| formula | system | theory | remark | core-level Cl 2p3/2 binding-energy shift relative to Cl bonded to Al in gaseous AlMe2Cl [eV] | initial-state part of the Cl 2p3/2 shift (relative to Cl bonded to Al in gaseous AlMe2Cl) [eV] | final-state (screening) part of the Cl 2p3/2 shift (relative to Cl bonded to Al in gaseous AlMe2Cl) [eV] |
|---|---|---|---|---|---|---|
| α-quartz SiO2(10-10) with 7.6 vicinal silanols per nm² | Cl atom (bonded to Al; accepting an H bond from O) of intact adsorbed AlMe2Cl, coverage 0.76 per nm² | r2SCAN ΔSCF on r2SCAN+rVV10 geometries | not checked against measurements | -0.95 | -0.16 | -0.79 |